{"compound": "Mo-Pd-Pt compound MoPd3Pt3", "space_group": "P6_3/m, #176", "method": "r2SCAN meta-GGA", "energy of formation [eV per atom]": -0.2}
{"compound": "n = 3 Ruddlesden-Popper Ti3Ca4O10", "expt.": "formation enthalpy = -3.4578 eV/atom (298 K)", "method": "r2SCAN meta-GGA", "energy of formation [eV per atom]": -3.4}
{"compound": "Hf-Zr-Au compound HfZrAu4", "space_group": "P4/mmm, #123", "method": "r2SCAN meta-GGA", "energy of formation [eV per atom]": -0.6}
{"compound": "Cd2HgCs2Te3S", "space_group": "C2, #5", "system": "non-spin-polarized", "method": "r2SCAN meta-GGA", "energy of formation [eV per atom]": -0.8}
{"compound": "MgCuNaSiS4", "space_group": "Pc, #7", "method": "r2SCAN meta-GGA", "energy of formation [eV per atom]": -1.1}
{"compound": "Be5Si2N6", "space_group": "C2, #5", "method": "HSE06 hybrid DFT", "energy of formation [eV per atom]": -1.2}
{"compound": "Na6LiSc14As7S14", "space_group": "P-3", "method": "r2SCAN+rVV10", "energy of formation [eV per atom]": -1.9}
{"compound": "terbium vanadium boride (TbVB4)", "space_group": "Pbam, #55", "method": "r2SCAN meta-GGA", "energy of formation [eV per atom]": -0.8}
{"compound": "Ir-Ag-Pb compound IrAgPb2", "space_group": "Fm-3m, #225", "method": "r2SCAN meta-GGA", "energy of formation [eV per atom]": 0.4}
{"compound": "sodium calcium bromide (NaCaBr5)", "space_group": "Pnma, #62", "method": "HSEsol", "energy of formation [eV per atom]": -1.4}
{"compound": "AlSiCN", "space_group": "P3m1, #156", "method": "HSE06 hybrid DFT", "energy of formation [eV per atom]": -0.9}
{"compound": "AlGaCdSiAs4", "space_group": "I-4, #82", "method": "r2SCANh", "energy of formation [eV per atom]": -0.4}
{"compound": "Nb8Re2O7", "space_group": "P4/mmm", "method": "r2SCAN meta-GGA", "energy of formation [eV per atom]": -1.8}
{"compound": "PtSi2P2", "space_group": "C2/c, #15", "method": "r2SCAN meta-GGA", "energy of formation [eV per atom]": -0.4}
{"compound": "YAgO2", "space_group": "R-3m", "method": "r2SCAN meta-GGA", "energy of formation [eV per atom]": -2.5}
{"compound": "platinum aluminum oxide (Pt5Al2O4)", "space_group": "P3m1, #156", "method": "r2SCAN meta-GGA", "energy of formation [eV per atom]": -1.5}
{"compound": "hafnium beryllium carbide (Hf3Be4C5)", "space_group": "R-3m, #166", "method": "r2SCAN meta-GGA", "energy of formation [eV per atom]": -0.6}
{"compound": "GaI (gallium(I) iodide)", "space_group": "Cmcm, #63", "method": "r2SCAN+rVV10", "energy of formation [eV per atom]": -0.4}
{"compound": "LaAlTeO6", "space_group": "P312", "method": "r2SCAN meta-GGA", "energy of formation [eV per atom]": -2.6}
{"compound": "mercury tungsten rhenium selenide (HgW2Re4Se8)", "space_group": "P-1, #2", "method": "HSE06 hybrid DFT", "energy of formation [eV per atom]": -0.4}
{"compound": "Na3As (trisodium arsenide)", "space_group": "P6_3/mmc, #194", "expt.": "formation enthalpy = -205 kJ/mol (single crystal, 298.15 K)", "method": "r2SCAN meta-GGA", "energy of formation [eV per atom]": -0.6}
{"compound": "Cs5AgSi3Te9", "space_group": "P213", "method": "r2SCAN+rVV10", "energy of formation [eV per atom]": -0.7}
{"compound": "Sr4Ge3O10", "space_group": "I4/mmm, #139", "method": "r2SCAN meta-GGA", "energy of formation [eV per atom]": -2.5}
{"compound": "sodium magnesium manganese fluoride (Na2MgMnF6)", "space_group": "R3, #146", "method": "r2SCAN+U", "energy of formation [eV per atom]": -3.2}